The reaction O-H* + HfCl4 → O-HfCl3* + HCl at a full inhibitor layer of pinacolborane (bound by HBpin + H* → BC6H12O2* + H2; 3.3 per nm²), less one molecule per cell, on amorphous HfO$_2$ surface with an OH density of 6.7 nm⁻² (A = 1.19 nm² per cell) was studied in rev-vdW-DF2//r2SCAN+rVV10 (remark: not checked against measurements; one patch of a glass that a learned potential made), where its reaction energy (from the separated reactants to the adsorbed products) equals -0.61 eV and its reaction energy (from the separated reactants to the separated products) equals -0.34 eV.
The reaction [C4H9S]* + TiI4 → I* + [C4H9S]TiI3 at a full inhibitor layer of butanethiol (bound by BuSH → C4H9S* + ½ H2; 5.7 per nm²) on bare Ru(0001) (1.57 nm² cell, gas at 10 Pa) was studied in transition-state theory on r2SCAN+rVV10 (remark: not checked against measurements; a higher saddle may lie on the way; an inhibitor lifts off the surface, over an unknown barrier; from a constrained structure, not a true saddle; includes a rearrangement of the surface; the top may be a constrained point on the way into the layer; with estimated vibrations), where its log10 of the net rate per site in s⁻¹, ignoring competing reactions (250 °C) equals -18.6, its log10 of the net rate per site in s⁻¹, ignoring competing reactions (400 °C) equals -14.7 and its log10 of the net rate per site in s⁻¹, ignoring competing reactions (550 °C) equals -12.3.
Within r2SCAN+rVV10, bis(ethylcyclopentadienyl)ruthenium adsorbed on a full inhibitor layer of (dimethylamino)dimethyl(octyl)silane (bound by SiMe2(nOct)(NMe2) + H* → SiC10H23* + C2H7N; 2.8 per nm²) on amorphous SiO$_2$ surface with an OH density of 4.1 nm⁻² (A = 1.45 nm² per cell) (remark: not checked against measurements; one patch of a glass that a learned potential made; the slab has a lower form) is found to have a molecular adsorption energy (negative if bound) of -1.08 eV.
Within transition-state theory on r2SCAN+rVV10, the reaction CH3O3S* → CH3O2S* + O* at a full inhibitor layer of methanesulfonic acid (bound by MeSO3H → CH3SO3* + ½ H2; 5.6 per nm²) on bare (100) face of TiN (A = 1.78 nm² per cell) (remark: this method missed its lab check on layers' densities and losses; the products may lie far above their lowest places; with estimated vibrations) is found to have a log10 of the reverse rate constant in s⁻¹ (250 °C) of 10.0.